Computed values

Task: estimate the r2SCAN result for HfNbCN (space group No. 119).
Answer: volume per atom 11.5 Å3/atom